r²SCAN gives an In atom (bonded to 5 O; 2.74 Å from the defect) at an O vacancy holding two H (charge +2; as one H on metal and a hydroxyl; the missing O was bonded to 3 In; nearest metals In at 2.0 Å, In at 2.1 Å, In at 2.3 Å, Zn at 3.4 Å and In at 3.6 Å) in amorphous In-Zn mixed oxide with a molar In-to-Zn ratio of 5:1 (remark: such values missed their lab check, which had only other elements; a learned potential made the glass) an indium-115 quadrupolar coupling C_Q of -133 MHz and an EFG asymmetry parameter η of 0.65.

r²SCAN gives an In atom (bonded to 5 O at 2.09 to 2.22 Å) in a-In–Ga–Zn–O with cation ratio In:Ga:Zn = 10:1:1 (undefected host, quenched structure no. 7) (remark: such values missed their lab check, which had only other elements; a learned potential made the glass) an indium-115 quadrupolar coupling C_Q of -207 MHz and an EFG asymmetry parameter η of 0.20.

LAK on r2SCAN geometries gives an In atom (with a share of the trapped electrons; neighbours O at 2.17 and 2.18 Å; nearest metal In at 3.08 Å; 2.49 Å from the defect) at an O vacancy holding one H (charge -1; as H on metal; the missing O was bonded to 2 In and 1 Ga; nearest metals Ga at 1.6 Å, In at 2.4 Å, In at 2.5 Å, Ga at 3.2 Å and Ga at 3.4 Å) in amorphous In-Ga mixed oxide with a molar In-to-Ga ratio of 1:2 (remark: such values missed their lab check, which had only other elements; a learned potential made the glass; metals trap two of the electrons, and in HSE06 such forms are almost never as stable as charge +1; includes a lasting rearrangement of the glass; the sign means little, as η is near 1) an indium-115 quadrupolar coupling C_Q of 397 MHz and an EFG asymmetry parameter η of 0.90.

LAK on r2SCAN geometries predicts that an In atom (bonded to 5 O; to 6 O without the defect; 2.20 Å from the defect) at an O vacancy (charge 0; the missing O was bonded to 4 In; nearest metals In at 1.5 Å, In at 2.2 Å, In at 2.2 Å, In at 2.5 Å and In at 3.7 Å) in amorphous In-Ga mixed oxide with a molar In-to-Ga ratio of 3:1 (remark: such values missed their lab check, which had only other elements; a learned potential made the glass) has an indium-115 quadrupolar coupling C_Q of -139 MHz.

LAK on r2SCAN geometries predicts that an In atom (bonded to 5 O; 3.62 Å from the defect) at an O vacancy (charge 0; the missing O was bonded to 1 In, 1 Ga and 1 Zn; nearest metals Zn at 1.5 Å, Ga at 1.7 Å, In at 2.5 Å, In at 3.1 Å and Ga at 3.4 Å) in a-In–Ga–Zn–O with cation ratio In:Ga:Zn = 3:2:1 (remark: such values missed their lab check, which had only other elements; a learned potential made the glass) has an indium-115 quadrupolar coupling C_Q of 194 MHz.

HSE06 on r2SCAN geometries gives an In atom (bonded to 6 O at 2.09 to 2.61 Å) in a-In–Ga–Zn–O with cation ratio In:Ga:Zn = 2:3:1 (undefected host, quenched structure no. 7) (remark: such values missed their lab check, which had only other elements; a learned potential made the glass) an indium-115 quadrupolar coupling C_Q of 181 MHz.

LAK on r2SCAN geometries gives an In atom (with a share of the trapped electrons; neighbours O at 2.17, 2.21, 2.24, 2.32 and 2.33 Å; nearest metal Ga at 2.66 Å; 1.94 Å from the defect) at an O vacancy holding one H (charge -1; as H on metal; the missing O was bonded to 1 In and 2 Ga; nearest metals Ga at 1.7 Å, In at 1.9 Å, Ga at 2.1 Å, Ga at 3.1 Å and Ga at 3.6 Å) in amorphous In-Ga mixed oxide with a molar In-to-Ga ratio of 1:5 (remark: such values missed their lab check, which had only other elements; a learned potential made the glass; metals trap two of the electrons, and in HSE06 such forms are almost never as stable as charge +1) an indium-115 quadrupolar coupling C_Q of -251 MHz and an EFG asymmetry parameter η of 0.48.

HSE06 on r2SCAN geometries gives an In atom (bonded to 6 O; 3.83 Å from the defect) at interstitial H (charge -1; as H on metal; nearest metals Zn at 1.6 Å, Zn at 1.6 Å, In at 2.9 Å, In at 2.9 Å and In at 3.2 Å) in amorphous In-Zn mixed oxide with a molar In-to-Zn ratio of 1:1 (remark: such values missed their lab check, which had only other elements; a learned potential made the glass; usually not the lowest form at this charge; includes a lasting rearrangement of the glass) an indium-115 quadrupolar coupling C_Q of 310 MHz.

r²SCAN gives an In atom (bonded to 6 O; 3.57 Å from the defect) at an O vacancy (charge 0; the missing O was bonded to 1 In and 2 Ga; nearest metals In at 1.4 Å, Ga at 1.8 Å, Ga at 2.3 Å, In at 3.5 Å and In at 3.5 Å) in amorphous In-Ga-Zn oxide (In:Ga:Zn = 3:1:1) (remark: such values missed their lab check, which had only other elements; a learned potential made the glass; it may ionize in a larger cell) an indium-115 quadrupolar coupling C_Q of 170 MHz and an EFG asymmetry parameter η of 0.66.

HSE06 on r2SCAN geometries predicts that an In atom (bonded to 5 O; to 6 O without the defect; 2.69 Å from the defect) at an O vacancy holding two H (charge 0; as two H on metals; the missing O was bonded to 3 In and 1 Zn; nearest metals In at 1.7 Å, Zn at 2.3 Å, In at 2.4 Å, In at 2.7 Å and In at 3.6 Å) in amorphous In-Zn mixed oxide with a molar In-to-Zn ratio of 1:3 (remark: such values missed their lab check, which had only other elements; a learned potential made the glass) has an indium-115 quadrupolar coupling C_Q of -250 MHz.

HSE06 on r2SCAN geometries predicts that an In atom (bonded to 5 O at 2.06 to 2.24 Å) (the higher in coupling of 2 such) in amorphous In-Zn mixed oxide with a molar In-to-Zn ratio of 2:1 (undefected host, quenched structure no. 8) (remark: such values missed their lab check, which had only other elements; a learned potential made the glass) has an indium-115 quadrupolar coupling C_Q of 104 MHz.

HSE06 on r2SCAN geometries predicts that an In atom (bonded to 5 O at 2.07 to 2.28 Å) in a-In2O3 (undefected host, quenched structure no. 6) (remark: such values missed their lab check, which had only other elements; a learned potential made the glass) has an indium-115 quadrupolar coupling C_Q of -202 MHz.

r²SCAN gives an In atom (with a share of the trapped electrons; neighbours O at 2.07, 2.19, 2.25 and 2.28 Å; nearest metal Ga at 2.68 Å; 1.69 Å from the defect) at an O vacancy (charge 0; the missing O was bonded to 2 In and 2 Ga; nearest metals In at 1.7 Å, Ga at 1.7 Å, In at 2.1 Å, Ga at 2.9 Å and Ga at 3.6 Å) in amorphous In-Ga mixed oxide with a molar In-to-Ga ratio of 2:1 (remark: such values missed their lab check, which had only other elements; a learned potential made the glass; includes a lasting rearrangement of the glass) an indium-115 quadrupolar coupling C_Q of -284 MHz and an EFG asymmetry parameter η of 0.20.

HSE06 on r2SCAN geometries predicts that an In atom (bonded to 6 O at 2.12 to 2.59 Å) in amorphous In-Zn mixed oxide with a molar In-to-Zn ratio of 1:2 (undefected host, quenched structure no. 4) (remark: such values missed their lab check, which had only other elements; a learned potential made the glass; the sign means little, as η is near 1) has an indium-115 quadrupolar coupling C_Q of -191 MHz.

LAK on r2SCAN geometries gives an In atom (bonded to 5 O and 1 H; to 6 O without the defect; 2.17 Å from the defect) at an O vacancy holding one H (charge +1; as H on metal; the missing O was bonded to 1 In, 1 Ga and 1 Zn; nearest metals Ga at 1.9 Å, Zn at 1.9 Å, In at 2.2 Å, Ga at 3.5 Å and Ga at 3.5 Å) in InGaZnO4 (amorphous, quench rate = 3 K/ps) (remark: such values missed their lab check, which had only other elements; a learned potential made the glass) an indium-115 quadrupolar coupling C_Q of 169 MHz.

HSE06 on r2SCAN geometries gives an In atom (bonded to 4 O; 4.00 Å from the defect) at interstitial H (charge -1; as H on metal; nearest metals Zn at 1.6 Å, Zn at 1.7 Å, Ga at 3.0 Å, Ga at 3.1 Å and Zn at 3.6 Å) in a-In–Ga–Zn–O with cation ratio In:Ga:Zn = 1:1:4 (remark: such values missed their lab check, which had only other elements; a learned potential made the glass; usually not the lowest form at this charge) an indium-115 quadrupolar coupling C_Q of 263 MHz.